1. ZnBeGe2N4 (space group Pmn21, #31): DD-r2SCANH with spin-orbit coupling difference between the lowest direct and fundamental band gaps (E_dir − Eg) in DD-r2SCANH 0.00 eV
2. Dy2FeCo3 (space group R-3m, #166): DFT-r2SCAN (remark: 4f moments left out) magnetic moment per atom 0.83 μ_B/atom
3. Bi6O8S (space group R-3, #148): DFT-r2SCAN magnetic moment per atom 0.00 μ_B/atom
4. YInO3 (space group Pm-3m): DFT-HSE06 formation energy -1.97 eV per atom
5. MnZnGa (space group P63/mmc, #194), (11-20) surface plane: DFT-r2SCAN workfunction 4.54 eV
6. half-Heusler TaRuSb: G₀W₀@r2SCAN (with r2SCAN's spin-orbit coupling added) calculated minimum direct band gap (G0W0+SOC) 2.01 eV, calculated energy difference between the lowest direct and fundamental quasiparticle gaps (G₀W₀ including spin–orbit coupling) 1.09 eV
7. Ni2Zn3Si (space group Fd-3m, #227): DFT-r2SCAN formation energy -0.33 eV per atom
8. Si2BP (space group I-42d, #122): AFQMC on cohesion (against r2SCAN+rVV10) auxiliary-field quantum Monte Carlo correction to the cohesive energy -0.13 eV per atom
9. RbScS2 (space group R-3m, #166): DFT-r2SCAN calculated band gap 2.13 eV
10. CaSbS2Br (space group C2/m): the RPA on formation and cohesion (on r2SCAN's orbitals) cohesive energy in the random-phase approximation 3.51 eV per atom, energy of formation from the elements within the RPA -1.32 eV per atom
11. MnCr2O8 (space group P-3, #147): HSE06+D3 (remark: the magnetic order is undecided) maximum local magnetic moment 2.51 Bohr magnetons, saturation magnetization 0.24 T, magnetic energy difference ΔE = E_other − EFM (lowest-energy other order) 0.0 meV per magnetic atom
12. anti-La2O3-type Mg3Sb2: DFT-HSE06 calculated minimum vertical gap between the valence and conduction bands 1.78 eV